KCrTe2 [#166]
functional: r2SCAN
magnetic moment: 0.75 μB per atom

Ti2W3 [#166]
functional: r2SCAN
density of states within about 0.2 eV of the Fermi level: 1.075 states/eV per atom

SnCoGe(110) surface [#216], 10.4 Å film
functional: HSE06
work function: 4.60 eV

NbRh2Al, (110) film, about 8 Å thick, with Cd for the outermost Al
functional: r2SCAN
work function: 4.50 eV

KAuS3 [C2/c], (001) surface, 6.9 Å film
functional: r2SCAN
ionization energy: 4.97 eV

Cd5Zn5S8Se2 [#8], Cl(Se) center (site 2 of 2), 1 in 4
functional: r2SCAN
lattice constant a: 29.24 Å
lattice constant b: 3.972 Å
lattice constant c: 8.050 Å
mean distance from the doped site to its 4 nearest neighbours: 2.679 Å
change in volume per atom: 0.840 %

NaLiZnO2(100) surface [#12], 5.3 Å film
functional: HISS
remark: doubtful: it includes the strain energy of another functional's geometry
surface energy: 0.50 J/m²

Hf3S2Se3Te [#8], free-standing 2D crystal, 2 layers
functional: HSE06+D3
theoretical smallest direct gap: 0.943 eV

Ti5V3O16 [#1]
functional: BEEF-vdW
largest spin moment on one atom: 0.981 μB

BaZrN2(100) surface [#129], 10.3 Å film
functional: HSE06
mean distance to the nearest neighbour: 2.192 Å
distance between the film's outermost nuclei: 8.272 Å
shortest distance between two atoms: 1.940 Å

Ga6Sn(101) surface [#125], 11.8 Å film
functional: HSE06
work function: 4.19 eV

ZrSn4S2Se8 [#156], neutral Se(Sn) center (site 1 of 4), 45-atom cell, from the pure elements
functional: PBEsol
remark: doubtful: it includes the strain energy of another functional's geometry
formation energy: 1.75 eV

Y4SbBi3 [#13], Te(Bi) center (site 3 of 3), 8.33% Te
functional: PBEsol
remark: doubtful
density of states within about 0.4 eV of the Fermi level: 0.199 states/eV per atom

Ni3CuAl2 [#65]
functional: MACE-MPA-0 (machine-learned potential)
lowest optical phonon at the zone centre (negative if imaginary): 139.4 cm⁻¹

RaSr2S3 [#164], neutral Va(Ra) center, 24-atom cell
functional: r2SCAN+D3(BJ)
remark: doubtful: the moment doesn't fit the electron count, so bands are partly filled on this k-mesh
net spin moment of the cell: 1.675 μB
largest spin moment on one atom: 0.193 μB

Rb3AuI2 [I4/mmm]
functional: HSE06
lattice constant a: 5.210 Å
lattice constant c: 22.06 Å
density: 3.922 g/cm³
mean distance to the nearest neighbour: 3.644 Å
shortest distance between two atoms: 3.612 Å